Calculated properties

| Crystal | Space group | System | Method | Remark | Result |
|---|---|---|---|---|---|
| InPd6Te | P4/mmm | +2% uniaxial strain parallel to [110] | r2SCAN+SOC | - | calculated energy band gap 0.00 eV |
| B4P3As | I-42m | -3% uniaxial strain along [001] | HSE06 | - | calculated min. direct gap 1.546 eV |
| AgPS | Pnma | 1 GPa | HSE06 | - | first-shell P bond distance (max.) 2.428 Å; (V − V0)/V0 -1.681 % |
| TiRhCoTl | I-4m2 | - | PET-OMat-S (machine-learned potential) | - | Debye characteristic temperature from elastic data 249.4 K |
| Li8Zn | I4/mmm | - | PBEsol | doubtful: the k-mesh, or the interpolation on it, may be too coarse | mean density of states in a window of roughly ±0.2 eV centred on EF 0.413 states/eV per atom |
| ordered Mg0.4Hg0.6Te | I-4m2 | (001) in-plane biaxial strain of +1.6%, no out-of-plane cell relaxation | PBEsol | - | total energy per atom referenced to zero strain 4.456 meV/atom; average in-plane stress (σxx + σyy)/2 (tensile > 0) 1.272 GPa |
| ordered MgS0.25Se0.5Te0.25 | R3m | - | PET-MAD-S 1.6 (machine-learned potential) | - | lowest optical phonon frequency at Γ (imaginary shown as negative) 39.63 1/cm |
| CaCu4SbAs | Cmmm | 6 GPa | r2SCAN | - | V/N 15.9 Å^3/atom |
| ZrSi3O8 | Cmmm | - | QSGW | - | calculated energy band gap 6.39 eV |
| Bi3SbSeTe5 | R3m | (0001) in-plane biaxial strain of +3%, no out-of-plane cell relaxation | mBEEF | - | calculated min. direct gap 0.532 eV |
| ordered Y2LiIn0.5Ga0.5 | R-3m | - | MS0 | - | calculated energy band gap 0.00 eV |
| Pb3Sn2CdTe6 | C2/m | - | r2SCAN | - | average Cd-site bond length (6 nearest neighbors) 3.101 Å |